{"formula": "ZnAlPS", "sg": "R3m", "case": "holes", "xc": "HSE06 + spin-orbit coupling", "highest power factor over relaxation time (300 K) [×10¹⁰ W/(m K² s)]": 11, "highest power factor over relaxation time (600 K) [×10¹⁰ W/(m K² s)]": 31, "highest power factor over relaxation time (900 K) [×10¹⁰ W/(m K² s)]": 55}
{"formula": "orthorhombic AsBiCa3", "sg": "Pmmn", "case": "p-type transport", "xc": "r2SCAN + spin-orbit coupling", "remark": "The undoped crystal's own electrons and holes change the coefficient by 10 μV/K or more up to 10¹⁹ per cm³ at 900 K, and the second set's often at heavier doping and lower temperature too. Those values, of which some even have their sign reversed, hang on the gap, and on giving electrons and holes the same relaxation time. r2SCAN usually makes a gap too narrow. HSE06 gives these bands a gap of 0.90 eV", "highest power factor over relaxation time (300 K) [×10¹⁰ W/(m K² s)]": 5.3, "highest power factor over relaxation time (600 K) [×10¹⁰ W/(m K² s)]": 9.6, "highest power factor over relaxation time (900 K) [×10¹⁰ W/(m K² s)]": 15}
{"formula": "orthorhombic As3Rb2", "sg": "Fmmm", "case": "conduction-band electrons", "xc": "r2SCAN + spin-orbit coupling", "remark": "The undoped crystal's own electrons and holes change the coefficient by 10 μV/K or more up to 10¹⁸ per cm³ at 600 K and up to 10¹⁹ at 900 K, and the second set's often at heavier doping and lower temperature too. Those values, of which some even have their sign reversed, hang on the gap, and on giving electrons and holes the same relaxation time. r2SCAN usually makes a gap too narrow. HSE06 gives these bands a gap of 0.93 eV", "highest power factor over relaxation time (300 K) [×10¹⁰ W/(m K² s)]": 11, "highest power factor over relaxation time (600 K) [×10¹⁰ W/(m K² s)]": 22, "highest power factor over relaxation time (900 K) [×10¹⁰ W/(m K² s)]": 31}
{"formula": "monoclinic Ag2As3", "sg": "C2/m", "case": "conduction-band electrons", "xc": "r2SCAN + spin-orbit coupling", "remark": "The undoped crystal's own electrons and holes change the coefficient by 10 μV/K or more up to 10¹⁹ per cm³ at 600 K and up to 10¹⁹ at 900 K, and the second set's often at heavier doping and lower temperature too. Those values hang on the gap, and on giving electrons and holes the same relaxation time. r2SCAN usually makes a gap too narrow. HSE06 gives these bands a gap of 0.75 eV", "highest power factor over relaxation time (with a coefficient of at least 100 microvolt per K, 300 K) [×10¹⁰ W/(m K² s)]": 9.5}
{"formula": "tetragonal AlBiHf2Pd2", "sg": "I-42d", "case": "conduction-band electrons", "xc": "r2SCAN + spin-orbit coupling", "remark": "The undoped crystal's own electrons and holes change the coefficient by 10 μV/K or more up to 10¹⁹ per cm³ at 600 K and up to 10²⁰ at 900 K, and the second set's often at heavier doping and lower temperature too. Those values hang on the gap, and on giving electrons and holes the same relaxation time. HSE06 gives these bands a gap of 0.56 eV", "highest power factor over relaxation time (300 K) [×10¹⁰ W/(m K² s)]": 10, "highest power factor over relaxation time (600 K) [×10¹⁰ W/(m K² s)]": 28, "highest power factor over relaxation time (900 K) [×10¹⁰ W/(m K² s)]": 52}
{"formula": "monoclinic rubidium carbonate (Rb2CO3)", "sg": "P21/c", "case": "conduction-band electrons", "xc": "r2SCAN + spin-orbit coupling", "highest power factor over relaxation time (300 K) [×10¹⁰ W/(m K² s)]": 3.1, "highest power factor over relaxation time (600 K) [×10¹⁰ W/(m K² s)]": 8.8, "highest power factor over relaxation time (900 K) [×10¹⁰ W/(m K² s)]": 16}
{"formula": "orthorhombic MgO6PdPt2", "sg": "Cmmm", "case": "conduction-band electrons", "xc": "HSE06 + spin-orbit coupling", "highest power factor over relaxation time (300 K) [×10¹⁰ W/(m K² s)]": 11, "highest power factor over relaxation time (600 K) [×10¹⁰ W/(m K² s)]": 33, "highest power factor over relaxation time (900 K) [×10¹⁰ W/(m K² s)]": 50}
{"formula": "triclinic O10Sn4Ti", "sg": "P-1", "case": "p-type transport", "xc": "r2SCAN + spin-orbit coupling", "highest power factor over relaxation time (300 K) [×10¹⁰ W/(m K² s)]": 4.2, "highest power factor over relaxation time (600 K) [×10¹⁰ W/(m K² s)]": 11, "highest power factor over relaxation time (900 K) [×10¹⁰ W/(m K² s)]": 16}